Simulation summary

N₃Sc₂Y (P-3m1) | r2SCAN meta-GGA | Debye characteristic temperature from elastic data: 775.9 K
ordered Cd₀.₂Zn₀.₈S (R3m) | revPBE (remark: doubtful: it includes the strain energy of another functional's geometry) | formation energy per atom: -0.8 eV/atom
Hf₂O₆V (P-3m1) | DFT (PBEsol) | V/N: 10 Å³/atom
CaSrTi2O6 (Pmm2), -1.5% biaxial strain in the (001) plane | r2SCAN meta-GGA | V/N: 12 Å³/atom
ordered Ba₀.₅Ca₀.₅HfO₃ (P4/mmm) | DFT (PBE) (remark: doubtful) | m_h* (harmonic average over directions): 1.248 m_0
14H-CSi, -0.8% biaxial strain parallel to (0001) | PBE0@PBE | theoretical lowest direct band-gap energy E_dir: 4.594 eV; vs measured: unstrained CSi (cubic, F-43m): smallest direct gap = 6.0 eV (300 K)
ordered Mg₀.₅Cd₀.₅S₀.₅Se₀.₅ (Pmm2) | HSE06@PBE | theoretical band gap: 2.4 eV
BeNaSb (P6₃/mmc), -1.6% biaxial strain parallel to (0001) | r2SCAN meta-GGA | strain energy per atom: 6.503 meV atom⁻¹ | direction-averaged in-plane stress σ_ip (positive for tension): -2.728 GPa
MgO₂Pb (P4mm) | PBE+D3(BJ) (remark: doubtful) | m_h* (harmonic average over directions): 1.082 m_0
AuZr₂ (I4/mmm) | SevenNet-0 (machine-learned potential) | lowest zone-center optical phonon frequency (negative if imaginary): 78.94 cm^-1
Al₂NbO₆Sr (P4/mmm) | MACE-MPA-0 (machine-learned potential) | V/N: 10 Å³/atom
AlCuGa (Pmmm) | DFT (PBEsol) | V/N: 16 Å³/atom